a-Ga-Zn-O (cation ratio Ga:Zn = 5:1), 102 O atoms, non-defective cell, melt-quench realization 1 by r2SCAN (remark: such values missed their lab check; a learned potential made the glass) -> mean absolute ¹⁷O quadrupolar coupling constant C_Q over all sites 4.79 MHz, mean oxygen-17 quadrupolar coupling magnitude C_Q for the 80 atoms with 3 metal nearest neighbours 5.34 MHz, mean oxygen-17 quadrupolar coupling magnitude C_Q for the 20 atoms with 4 metal nearest neighbours 2.58 MHz
In2O3 in the amorphous phase, 108 O atoms, non-defective cell, melt-quench realization 1 by r2SCAN (remark: such values missed their lab check; a learned potential made the glass) -> mean absolute ¹⁷O quadrupolar coupling constant C_Q over all sites 3.07 MHz, mean oxygen-17 quadrupolar coupling magnitude C_Q for the 36 atoms with 3 metal nearest neighbours 4.32 MHz, mean oxygen-17 quadrupolar coupling magnitude C_Q for the 72 atoms with 4 metal nearest neighbours 2.44 MHz
a-In–Ga–Zn–O with cation ratio In:Ga:Zn = 5:1:6, defect-free by r2SCAN (remark: such values missed their lab check; a learned potential made the glass) -> ¹⁷O ⟨abs(C_Q)⟩ (mean over 4 quenched cells) 2.90 MHz, smallest site-averaged ¹⁷O C_Q magnitude among 4 quenched models 2.65 MHz, highest per-sample mean magnitude of the ¹⁷O nuclear quadrupole coupling constant C_Q across 4 quenched samples 3.05 MHz, scatter (1σ) of the mean size of the quadrupole coupling C_Q of ¹⁷O (over 4 quenched samples) 0.18 MHz, mean size of the quadrupole coupling C_Q of ⁶⁷Zn (mean over 4 quenched samples) 20.4 MHz, mean size of the quadrupole coupling C_Q of ⁶⁷Zn (lowest of 4 quenched samples) 20.1 MHz
amorphous In-Ga-Zn oxide (In:Ga:Zn = 10:1:1), defect-free by LAK on r2SCAN geometries (remark: such values missed their lab check; a learned potential made the glass) -> ¹⁷O ⟨abs(C_Q)⟩ (mean over 4 quenched cells) 2.84 MHz, smallest site-averaged ¹⁷O C_Q magnitude among 4 quenched models 2.76 MHz, highest per-sample mean magnitude of the ¹⁷O nuclear quadrupole coupling constant C_Q across 4 quenched samples 2.94 MHz, scatter (1σ) of the mean size of the quadrupole coupling C_Q of ¹⁷O (over 4 quenched samples) 0.08 MHz, mean size of the quadrupole coupling C_Q of ⁶⁷Zn (mean over 4 quenched samples) 21.7 MHz, mean size of the quadrupole coupling C_Q of ⁶⁷Zn (lowest of 4 quenched samples) 16.2 MHz
a-InGaZnO4 at a low density of 4.75 g/cm³, 96 O atoms, non-defective cell, melt-quench realization 6 by LAK on r2SCAN geometries (remark: such values missed their lab check; a learned potential made the glass) -> mean absolute ¹⁷O quadrupolar coupling constant C_Q over all sites 4.00 MHz, mean oxygen-17 quadrupolar coupling magnitude C_Q for the 70 atoms with 3 metal nearest neighbours 4.59 MHz, mean oxygen-17 quadrupolar coupling magnitude C_Q for the 26 atoms with 4 metal nearest neighbours 2.41 MHz
a-In-Ga-O (cation ratio In:Ga = 1:2), 108 O atoms, non-defective cell, melt-quench realization 1 by LAK on r2SCAN geometries (remark: such values missed their lab check; a learned potential made the glass) -> mean absolute ¹⁷O quadrupolar coupling constant C_Q over all sites 4.06 MHz, mean oxygen-17 quadrupolar coupling magnitude C_Q for the 76 atoms with 3 metal nearest neighbours 4.74 MHz, mean oxygen-17 quadrupolar coupling magnitude C_Q for the 32 atoms with 4 metal nearest neighbours 2.43 MHz
a-Ga-Zn-O (cation ratio Ga:Zn = 1:1), 90 O atoms, non-defective cell, melt-quench realization 2 by HSE06 on r2SCAN geometries (remark: such values missed their lab check; a learned potential made the glass) -> mean absolute ¹⁷O quadrupolar coupling constant C_Q over all sites 4.37 MHz, mean oxygen-17 quadrupolar coupling magnitude C_Q for the 59 atoms with 3 metal nearest neighbours 5.10 MHz, mean oxygen-17 quadrupolar coupling magnitude C_Q for the 31 atoms with 4 metal nearest neighbours 3.00 MHz
a-In–Ga–Zn–O with cation ratio In:Ga:Zn = 2:1:3, 90 O atoms, non-defective cell, melt-quench realization 1 by r2SCAN with semicore states (remark: such values missed their lab check; a learned potential made the glass) -> mean absolute ¹⁷O quadrupolar coupling constant C_Q over all sites 2.89 MHz, mean oxygen-17 quadrupolar coupling magnitude C_Q for the 21 atoms with 3 metal nearest neighbours 4.28 MHz, mean oxygen-17 quadrupolar coupling magnitude C_Q for the 68 atoms with 4 metal nearest neighbours 2.50 MHz
amorphous Ga2O3, 108 O atoms, defect-free, quenched sample 3 by HSE06 on r2SCAN geometries (remark: such values missed their lab check; a learned potential made the glass) -> mean absolute ¹⁷O quadrupolar coupling constant C_Q over all sites 5.19 MHz, mean oxygen-17 quadrupolar coupling magnitude C_Q for the 96 atoms with 3 metal nearest neighbours 5.40 MHz, mean oxygen-17 quadrupolar coupling magnitude C_Q for the 11 atoms with 4 metal nearest neighbours 3.33 MHz
amorphous In-Ga-Zn oxide (In:Ga:Zn = 2:2:1), 98 O atoms, defect-free, quenched sample 5 by r2SCAN with semicore states (remark: such values missed their lab check; a learned potential made the glass) -> mean absolute ¹⁷O quadrupolar coupling constant C_Q over all sites 3.70 MHz, mean oxygen-17 quadrupolar coupling magnitude C_Q for the 54 atoms with 3 metal nearest neighbours 4.66 MHz, mean oxygen-17 quadrupolar coupling magnitude C_Q for the 44 atoms with 4 metal nearest neighbours 2.53 MHz